Simulation summary

| crystal | symmetry | system | method | remark | result |
|---|---|---|---|---|---|
| tetragonal Ta2CoZn | #123 | - | r2SCAN meta-GGA | - | electronic DOS in a window of about ±0.2 eV centered on the Fermi energy 0.738 states/eV per atom; average Fermi velocity 3.442 10⁵ m/s |
| ScNi2Si3 | I4/mmm | +2% uniaxial strain along [100] | DFT (PBEsol) | - | electronic DOS in a window of about ±0.4 eV centered on the Fermi energy 0.487 states/eV per atom; E_strain 3.054 meV/atom; applied uniaxial stress (σ > 0 for tension) 3.550 GPa |
| NiSnCl6 | R-3 | - | r2SCAN meta-GGA | - | maximum spin magnetic moment on a single atom 1.579 μ_B |
| orthorhombic MgLuCu2 | #38 | - | r2SCAN meta-GGA | - | electronic DOS in a window of about ±0.2 eV centered on the Fermi energy 0.553 states/eV per atom; average Fermi velocity 5.239 10⁵ m/s; energy relative to the Fm-3m phase 24.82 meV/atom |
| trigonal RuCo4Ni5 | #156 | - | r2SCAN meta-GGA | - | volume per atom 11.0 Å³/atom |
| tetragonal NbCo2Pt | #123 | - | SevenNet-0 (machine-learned potential) | - | lowest optical phonon frequency at Γ (imaginary shown as negative) 59.76 cm^-1 |
| Ir2NiCuAl6 | Amm2 | - | mBEEF | doubtful: it includes the strain energy of another functional's geometry | formation enthalpy -0.66 eV/atom |
| Ti2NiZn5 | I4/mmm | +1% biaxial strain in the (110) plane | DFT (PBEsol) | - | volume per atom 13.7 Å³/atom |
| PtCo3Ga4 | R3 | spins alternating (0001) planes | SOGGA | - | electronic DOS in a window of about ±0.4 eV centered on the Fermi energy 0.925 states/eV per atom; maximum spin magnetic moment on a single atom 0.000 μ_B |
| orthorhombic Ag2InAsS4 | #40 | - | DFT (PBEsol) | - | volume per atom 23.5 Å³/atom |
| trigonal WMo3Se3Te5 | #156 | -3% biaxial strain in the (0001) plane | rev-vdW-DF2 | doubtful | E_strain 24.89 meV/atom |
| rhombohedral TiNb2Ru4Al | #166 | -1% biaxial strain in the (0001) plane | SevenNet-0 (machine-learned potential) | - | volume per atom 15.1 Å³/atom |
| cubic FeNi2Sb | #225 | - | DFT-LDA | not the ground state | electronic DOS in a window of about ±0.2 eV centered on the Fermi energy 1.233 states/eV per atom; average Fermi velocity 2.386 10⁵ m/s; spin polarization near the Fermi level -63.41 %; maximum spin magnetic moment on a single atom 2.699 μ_B |
| monoclinic Cu2CdSiSe2Te2 | #5 | -1% uniaxial strain along [001] | DFT (PBEsol) | - | theoretical direct gap E_g,dir 0.323 eV |
| BaCaIr3Rh | R-3m | - | PET-MAD-S 1.6 (machine-learned potential) | - | lowest optical phonon frequency at Γ (imaginary shown as negative) 21.93 cm^-1 |
| tetragonal FePt2Ag | #123 | - | DFT (PBEsol) | - | formation enthalpy -0.12 eV/atom |
| orthorhombic germanium antimonide (GeSb) | #53 | - | DFT (PBEsol) | - | electronic DOS in a window of about ±0.4 eV centered on the Fermi energy 0.450 states/eV per atom |
| cubic Fe3As | #223 | - | DFT (PBEsol) | - | Voigt-Reuss-Hill Poisson ratio ν_VRH 0.305; longitudinal sound speed in the polycrystalline material 5.956 km/s; shear sound speed (polycrystalline) 3.156 km/s; θ_D from elastic constants 463.5 K |
| Ni2CuIn4 | R-3m | on the lattice of Ni2CuSn4 | DFT (PBEsol) | - | compression modulus 92 GPa |
| orthorhombic CaPd5AlGa | #42 | - | r2SCAN meta-GGA | - | electronic DOS in a window of about ±0.4 eV centered on the Fermi energy 0.321 states/eV per atom |
| cubic La2Pd2O7 | #227 | - | PET-MAD-S 1.6 (machine-learned potential) | - | volume per atom 13.2 Å³/atom |
| rhombohedral lead metastannate (PbSnO3) | #148 | - | DFT (PBEsol) | - | compression modulus 40 GPa |
| BaCuPTe4 | I-4 | - | HSE06 hybrid DFT | - | theoretical energy band gap 0.89 eV |
| monoclinic MgCd3Te4 | #7 | - | HSE06 hybrid DFT | - | volume per atom 34.9 Å³/atom |
| monoclinic C16H11BrO | #14 | - | HSE06+D3 | - | theoretical energy band gap 2.70 eV |
| KInS2 | Pna21 | +2% biaxial strain in the (100) plane, other dimensions held | revPBE0 | - | theoretical energy band gap 3.78 eV |
| monoclinic tritin tetroxide (Sn3O4) | #14 | +3% biaxial strain in the (100) plane, other dimensions held | rev-vdW-DF2 | - | E_strain 12.23 meV/atom; mean in-plane stress σ_∥ (positive = tensile) 3.947 GPa |
| tetragonal Ba2AgSbO6 | #87 | - | DFT (PBEsol) | doubtful | total (electronic + ionic) dielectric constant 20.1 |
| chalcopyrite CuBSe2 | #122 | +1% biaxial strain in the (100) plane | DFT (PBEsol) | - | volume per atom 16.8 Å³/atom |
| orthorhombic MgIn2SnN4 | #25 | - | HSE06 hybrid DFT | - | theoretical direct gap E_g,dir 1.337 eV |
| tetragonal CsTl2TaSe4 | #121 | - | GAM | - | C44 1.69 GPa |
| tetragonal Ta4RuAu | #123 | - | PET-OMat-S (machine-learned potential) | doubtful: it relaxed to a cell whose proportions differ from the given one's by over 8% | lowest optical phonon frequency at Γ (imaginary shown as negative) 38.29 cm^-1 |